Calculated properties

r2SCAN+D3(BJ)-ATM predicts that the (010) surface of InGaSe3 in Cc (11.9 Å film) has a surface energy of 0.45 J/m².
PBEsol gives DyNiIn2 in Cmcm a density of states within about 0.2 eV of the Fermi level of 2.222 states/eV per atom, a spin polarisation near the Fermi level of -76.24 % and a largest spin moment on one atom of 4.663 μB.
PBEsol predicts that a Ge dopant on a Si site in CaNi3Si2 in P6/mmm (1/12 substitution) has a density of states within about 0.4 eV of the Fermi level of 0.557 states/eV per atom.
HSE06 gives a (100)-oriented surface of AlIn4N5 in I-4m2 (6.9 Å slab) (remark: doubtful: the cells may differ in a second way, such as a distortion that only some of them made, so their differences needn't come from the stated change) an electron affinity of 4.32 eV.
LDA predicts that B2CaH16N4 in C2/m has a computed widest gap near the Fermi level of 5.386 eV and a computed gap between filled and empty levels of 5.386 eV.
r2SCAN gives scheelite-type AsO4Y a shear modulus (Hill average) of 76.82 GPa, a Young's modulus (Hill average) of 198.8 GPa, an elastic constant C11 of 279.4 GPa, an elastic constant C12 of 131.8 GPa, an elastic constant C13 of 101.5 GPa and an elastic constant C33 of 230.3 GPa.
r2SCAN gives a (110)-oriented surface of AlAuTa2 in P4/mmm (8.1 Å slab) a work function of 4.04 eV.
LDA predicts that a Ta dopant on a Hf site in HfNbZn2 in P4/mmm (1/8 substitution) has a density of states within about 0.4 eV of the Fermi level of 0.647 states/eV per atom.
r2SCAN predicts that a (110)-oriented surface of AgHf2Nb in P4/mmm (7.1 Å slab) has a work function of 4.22 eV.
r2SCAN gives a Ta dopant on a Mo site (site 2 of 2) in Ca3MoO6 in R-3 (1/4 substitution) a net spin moment of the cell of 1 μB and a largest spin moment on one atom of 0.125 μB.
PET-OMat-S+D3(BJ) (machine-learned potential) gives a W dopant on a Ge site in GeS2 in P42/nmc (1/8 substitution) a substitution energy of 0.67 eV.
SCAN+rVV10 gives Fe substituting for Ir in IrPt2 in P-3m1 (1 in 9) a density of states within about 0.4 eV of the Fermi level of 1.206 states/eV per atom, a spin polarisation near the Fermi level of 1.36 %, a net spin moment of the cell of 4.755 μB and a largest spin moment on one atom of 3.462 μB.
PBEsol gives a (100)-oriented surface of FeNi3 in P4/nmm (7.3 Å slab) a surface energy of 2.77 J/m².
rVV10 predicts that a (100)-oriented surface of Cd2SeTe2Zn in I-4m2 (4.4 Å slab) has an electron affinity of 3.78 eV.
PBEsol predicts that a Ni dopant on a N site in N2Pt in Pa-3 (1/16 substitution) has a net spin moment of the cell of 1 μB and a largest spin moment on one atom of 0.368 μB.
PBEsol gives a neutral Pd self-interstitial in Ag15Pd in P-6m2 (supercell size: 32 atoms) a density of states within about 0.4 eV of the Fermi level of 0.299 states/eV per atom.
HSE06 gives MoN2Zr in Pnma (remark: doubtful: it includes the strain energy of another functional's geometry) a formation energy of -1.19 eV per atom.
r2SCAN+D3(BJ)-ATM gives a (100)-oriented surface of AsScSr in P4/nmm (14.9 Å slab) a density of states within about 0.2 eV of the Fermi level of 0.715 states/eV per atom.
LDA gives a (110)-oriented surface of NbTiV in P4/nmm (4.5 Å slab) a density of states within about 0.2 eV of the Fermi level of 1.536 states/eV per atom.
HSE03 predicts that CoP2U in P4/nmm has a net magnetic moment of 0.68 μB per atom.
HSE06 gives MgPb2Se4Sn in P-1 a computed widest gap near the Fermi level of 0.734 eV and a computed gap between filled and empty levels of 0.734 eV.
HSE06 predicts that Sr substituting for La in La2Pt3GaSi4 in C222 (1 in 6) has a density of states within about 0.4 eV of the Fermi level of 0.270 states/eV per atom.
r2SCAN+rVV10 gives a (11-20)-oriented surface of Co3MoSi5 in P3m1 (3.8 Å slab) a density of states within about 0.2 eV of the Fermi level of 0.553 states/eV per atom.
r2SCAN gives a Pd dopant on a Co site in Co2Fe7Ni4Pt in P2/m (1/4 substitution) a density of states within about 0.4 eV of the Fermi level of 0.681 states/eV per atom, a spin polarisation near the Fermi level of -62.04 %, a net spin moment of the cell of 52.95 μB and a largest spin moment on one atom of 3.128 μB.